Simulation summary

According to r2SCAN, an isolated Au solute atom in C54 TiSi<sub>2</sub> (remark: it replaces Ti) has a heat of solution at saturation of 1.53 eV and a change of volume of 3.5 Å³ per solute atom.

At the r2SCAN+rVV10 with HSE06 band edges level, a vacant Cu site in chalcopyrite CuGaTe<sub>2</sub> (I-42d) (optimal growth conditions for forming the defect) shows a formation energy with Fermi level at valence band top (charge 0) of 0.29 eV and a formation energy with Fermi level at valence band top (charge -1) of 0.32 eV.

At the RPA+ on r2SCAN's orbitals level, diffusion of interstitial Hf in diamond-cubic Ge (q = +2, unpaired electrons: 2) (remark: r2SCAN's gap at that k-point is only 0.32 eV in one structure, and the RPA is unsure at small gaps) shows a migration barrier (in all three dimensions) of 1.63 eV.

At the r2SCAN level, the (110) surface of CaMoO4 (I41/amd) (ending in 2 O over CaMo, from the bulk band edges) shows an ionization energy of 8.24 eV.